Simulation summary

Q: What does PBEsol give for VTc2Si (space group P4/mmm)?
A: The bulk elastic modulus is 277 GPa.

Q: What does r2SCAN give for AlMg₂Sc₃B₁₂ (space group P6/mmm)?
A: The bulk elastic modulus is 181 GPa.